wurtzite GaN [P63mc], B on Ga's site next to interstitial N, charge +3, Cs symmetry, local vibrational mode: the 8th highest of 13, mostly of atoms other than the defect's N and B, in a phonon gap | DFT (r2SCAN) (remark: its lab check passed, but had no case like this) | harmonic vibrational frequency shift on substituting ¹⁰B for the defect's ¹¹B: 1.2 cm-1 | harmonic wavenumber shift Δν for ¹⁵N-for-¹⁴N substitution at one nitrogen atom 1.46 Å from the defect's boron: -9.3 cm-1
cubic O3Y2, H interstitial defect adjacent to a H interstitial defect, charge 0, C1 symmetry, local vibrational mode: the 5th highest of 6, a bend or wag of H across its bond to O | DFT (r2SCAN) (remark: the structure may be metastable in r2SCAN) | change in harmonic vibrational wavenumber upon substituting deuterium for both hydrogen atoms in the defect: -247.9 cm-1 | ν(H)/ν(D) (harmonic, H → D at both defect H atoms): 1.365
4H-SiC [P63mc], B on Si's site next to Mg on Si's site, 4H polytype, charge -1, C1 symmetry, local vibrational mode: the 2nd highest of 3, in a phonon gap | DFT (r2SCAN) (remark: its lab check passed, but had no case like this; the ground state's spin is unsure) | harmonic vibrational frequency shift on substituting ¹⁰B for the defect's ¹¹B: 4.9 cm-1
zincblende AsGa, antisite Ga on the As sublattice adjacent to an O dopant on an As site, charge +1, C1 symmetry, local vibrational mode: the 2nd highest of 2 | DFT (r2SCAN) (remark: the ground state's spin is unsure; a nearby empty level may soften the modes too much; the cell may be too small) | change in harmonic vibrational frequency upon ¹⁸O labeling of the ¹⁶O atom of the defect: -21.4 cm-1
α-quartz GeO2 [P3_121], Al dopant on a Ge site adjacent to a H interstitial defect, charge 0, C1 symmetry, local vibrational mode: the 4th highest of 6, in a phonon gap | DFT (r2SCAN) (remark: its lab check passed, but had no case like this) | ¹⁶O → ¹⁸O isotope shift of the harmonic frequency for an O atom 0.98 Å from the defect H atom: -22.6 cm-1
wurtzite AlN [P6_3mc], C dopant on a N site adjacent to a H interstitial defect, charge +4, C1 symmetry, local vibrational mode: the 2nd highest of 4, a bend or wag of H across its bond to C | DFT (r2SCAN) (remark: the structure may be metastable in r2SCAN) | ¹²C→¹³C isotope shift of the harmonic frequency for the defect's C atom: -3.6 cm-1 | harmonic wavenumber shift Δν for ¹⁵N-for-¹⁴N substitution at one nitrogen atom 1.50 Å from the defect's carbon: -1.8 cm-1
sphalerite (SZn), Al dopant on a Zn site adjacent to a H interstitial defect, charge 0, C3v symmetry, local vibrational mode: the 5th highest of 5, in a phonon gap | DFT (r2SCAN) (remark: its lab check passed, but had no case like this) | Δω_harm (³²S → ³⁴S, one S at 2.58 Å from the defect Al atom): -1.9 cm-1
cubic CdTe, Cl dopant on a Te site adjacent to an In dopant on a Cd site, charge 0, C3v symmetry, local vibrational mode: the only one, 2-fold degenerate | DFT (r2SCAN) (remark: may lie within the host's longitudinal optical band) | harmonic LVM isotope shift, ³⁷Cl substituted for ³⁵Cl at the defect's Cl: -0.8 cm-1